When K2Bi8Se13 (space group #12) is calculated with r2SCAN+rVV10, the formation enthalpy is -0.61 eV atom⁻¹. When the (113) facet of CaBe8Cd7Sn16P32 (space group #81) is calculated with r²SCAN, the specific surface energy is 0.85 J/m2. We ran r²SCAN on MnNi5 (space group #65) and found that its lowest antisite pair formation energy is 0.54 eV. We ran r²SCAN on La2NiOsO6 (space group #148) and found that its modulus of rigidity is 67 GPa and its Young's modulus is 179 GPa. We ran r²SCAN on Al2Sn2O7 (space group #15) and found that its self-trapped hole (STH) level above E_v is 2.10 eV and its self-trapping energy E_ST of a hole is 0.829 eV. We ran GGA-PBEsol on ZrCuSiAs (space group #129) and found that its modulus of rigidity is 85 GPa and its Young's modulus is 213 GPa. We ran r2SCAN+U on manganese orthotellurate (space group #148) and found that its modulus of rigidity is 51 GPa and its Young's modulus is 136 GPa. When β-strontium imide is calculated with r²SCAN, the ρ is 4.10 g/cm³, the signed distance to the hull of all other phases (positive above) is -120 meV atom⁻¹ and the cohesive energy is 3.79 eV atom⁻¹.